[DFT-PBEsol] ZrNi2Si (space group P63/mmc) (remark: doubtful: the differences between the cells may be largely numerical noise or rounding): density of states within about 0.2 eV of the Fermi level = 0.692 states/eV per atom
[DFT (r2SCAN)] ZrMnIr (space group Imma), +0.75% biaxial strain in the (001) plane: density of states within about 0.2 eV of the Fermi level = 0.830 states/eV per atom, largest spin moment on one atom = 3.064 μB
[TM] Pt3Ir2Co5 (space group P3m1), biaxially strained by +2.25% in the (0001) plane: density of states within about 0.2 eV of the Fermi level = 1.171 states/eV per atom, spin polarisation near the Fermi level = -22.65 %, largest spin moment on one atom = 1.940 μB
[mBEEF] HfIr5Al4 (space group P4/mmm): density of states within about 0.2 eV of the Fermi level = 0.194 states/eV per atom
[DFT-PBEsol] CaCoNi2Ga4 (space group R-3m), -0.75% biaxial strain in the (10-10) plane (remark: doubtful: the average over energy may be far from the value at the Fermi level itself, and can even change the other way): density of states within about 0.2 eV of the Fermi level = 0.547 states/eV per atom
[MVS] arsenic monoselenide (space group P63/mmc), at a pressure of 4.5 GPa (remark: doubtful): density of states within about 0.2 eV of the Fermi level = 0.433 states/eV per atom
[rVV10] Ta3PdPt2 (space group P4/mmm): density of states within about 0.2 eV of the Fermi level = 0.652 states/eV per atom
[DFT (r2SCAN)] MnCoPtAu6 (space group Cm): density of states within about 0.2 eV of the Fermi level = 0.368 states/eV per atom, spin polarisation near the Fermi level = -25.39 %, largest spin moment on one atom = 4.338 μB
[DFT (r2SCAN)] PbSnCd2Se4 (space group R3m), on the lattice of PbSnZn2Se4: density of states within about 0.2 eV of the Fermi level = 0.028 states/eV per atom
[HSE12s] Nb3B4 (space group Immm), biaxially strained by +2% in the (100) plane (remark: doubtful: the k-mesh, or the interpolation on it, may be too coarse): density of states within about 0.2 eV of the Fermi level = 0.269 states/eV per atom
[hybrid DFT (HSE06)] La4RhCu3 (space group Pmm2): density of states within about 0.2 eV of the Fermi level = 0.688 states/eV per atom, shear modulus (Hill average) = 13.97 GPa, Young's modulus (Hill average) = 38.50 GPa, Poisson's ratio (Hill average) = 0.379, longitudinal speed of sound in a polycrystal = 3.203 km/s, transverse speed of sound in a polycrystal = 1.416 km/s
[AM05] AuSbTe2 (space group Cmmm): density of states within about 0.2 eV of the Fermi level = 0.472 states/eV per atom